Simulation summary

compound & space group & case & theory & remark & surface energy σ [J m⁻²] \\
\hline
Ge2Sb2SeTe4(010) surface & Cm, No. 8 & 11.8 Å thin film & r²SCAN+rVV10 & doubtful: it includes the strain energy of another functional's geometry & 0.3 \\